Computed values

gas-phase dissociative ionization e⁻ + La(NMe2)2(OH) → La(NMe2)2⁺ + OH + 2 e⁻ / B2GP-PLYP-D3(BJ)//ωB97X-D3(BJ) (remark: not checked against measurements) / thermodynamic threshold energy at 0 K: 9.76 eV
zinc blende AlSb, Pd atom occupying an Al lattice site / r²SCAN+rVV10 / Bader charge on Pd for defect charge state q = 0: -0.40 e / Bader charge on Pd for defect charge state q = -2: -0.48 e / Bader charge on Pd for defect charge state q = -3: -0.58 e
a-InGaO (In:Ga = 1:2), O atom (bonded to 2 In and 1 Ga; to 2 In and 2 Ga without the defect; 3.98 Å from the defect) at interstitial H (charge -1; as a hydroxyl; nearest metals Ga at 2.4 Å, Ga at 2.5 Å, Ga at 2.6 Å, Ga at 2.6 Å and In at 2.8 Å) / DFT (r2SCAN) (remark: such values missed their lab check; a learned potential made the glass; metals trap two of the electrons, and in HSE06 such forms are almost never as stable as charge +1; includes a lasting rearrangement of the glass; the sign means little, as η is near 1) / ¹⁷O quadrupolar coupling constant C_Q: -3.71 MHz / electric field gradient asymmetry parameter: 0.99
In-Ga-Zn oxide (amorphous, 1:2:1 metal atomic ratio), Ga atom (bonded to 4 O; 3.40 Å from the defect) at an O vacancy holding one H (charge -1; as H on metal; the missing O was bonded to 1 In, 1 Ga and 1 Zn; nearest metals Zn at 1.7 Å, Ga at 1.9 Å, In at 2.6 Å, Ga at 3.0 Å and Ga at 3.4 Å) / DFT (r2SCAN) (remark: not checked against measurements; a learned potential made the glass; it may ionize in a larger cell; metals trap two of the electrons, and in HSE06 such forms are almost never as stable as charge +1; without the cell's charged background, about 0.2 eV higher per unit of positive charge; with the core hole its sign may differ) / initial-state chemical shift of the Ga 1s binding energy from its mean in the defect-free film: -0.19 eV / Ga 1s binding energy shift without final-state effects, relative to the same atom in the absence of the defect: -0.19 eV
hydroxylated α-Al2O3(0001) surface with 15.3 bridging OH groups per nm², ordered monolayer of the aminosilane C10H16F9NSi (O-H* + R-SiMe2(NMe2) → O-SiMe2R* + HNMe2, R = 1H,1H,2H,2H-perfluorohexyl), coverage 2.56 molecules nm⁻², 2 per surface cell / r²SCAN+rVV10 on rev-vdW-DF2 geometries (remark: this kind of calculation missed its lab check; such changes were mostly too negative) / ΔWF upon coating (vacuum-level offset, band bending not included): 1.26 eV
3C-SiC in F-43m, C on Si's site next to interstitial H, 3C polytype, charge 0, spin 1/2, about C3v symmetry, nucleus: C with 4 Si at 1.88 to 1.89 Å, 5.07 Å from the atom with the most spin / hybrid DFT (HSE06) / carbon-13 contact hyperfine coupling: 7.02 MHz / axial component b of the carbon-13 hyperfine tensor (A∥ = a + 2b): 0.16 MHz / net spin within the atom's Voronoi cell: 0.002 electrons / s contribution to the site's PAW-sphere spin magnetisation: 0.001 electrons / net p-electron spin within the atom's projector augmented-wave sphere: 0.001 electrons
gaseous Hf(OMe)4(PH3), name: tetramethoxo(phosphine)hafnium / binary-encounter-Bethe (BEB) theory on G0W0 levels//ωB97X-D3(BJ) (remark: not checked against measurements) / total electron ionization cross section at 70 eV: 29.7 Å² / total electron ionization cross section at 100 eV: 29.1 Å² / total electron ionization cross section at 200 eV: 23.5 Å² / total electron ionization cross section at 500 eV: 14.0 Å² / total electron ionization cross section at 1000 eV: 8.51 Å²
a free-standing (010) film of 6 cation layers cut from antipolar orthorhombic (Pbca) Hf0.5Zr0.5O2, indexed on a 10.0 × 5.2 × 5.1 Å cell, Hf and Zr in alternate planes, at +3% biaxial strain, bare / r²SCAN+rVV10 (remark: not checked against measurements; it may have no barrier to the lower form; only metastable; the k-mesh can miss a band edge) / EA (higher-vacuum-level surface): 4.05 eV / calculated VBM–CBM gap (counting any surface states): 4.15 eV